monoclinic zirconium dioxide (space group P21/c), H(i) defect, charge 0, spin 1/2, about C1 symmetry, nucleus: Zr with 7 O at 2.05 to 2.29 Å, 3.32 Å from the atom with the most spin; DD-PBE0 on HSE06 geometries (remark: not checked against measurements; this charge is never the stable one); ⁹¹Zr nuclear quadrupole coupling constant (NQCC) -21.4 MHz